{"formula": "a-Si:H with C_H = 10 at.% (simulation cell: H12Si108)", "case": "reaction Si-Si + HCl → Si-Cl + H-Si of one molecule with one Si-Si bond, one Si–Si bond (2.29 Å) chosen for a low-lying TS, with 4 Si around the attacked atom and 4 Si around the leaving atom, whose other bonds lie at 62°, 111° and 138° to it", "xc": "r2SCAN on r2SCAN+rVV10 geometries", "remark": "not checked against measurements; a learned potential made the glass; some cells of the glass have a lower form", "energy of the molecular precursor state relative to the gas-phase molecule plus the empty glass [eV]": 0.11}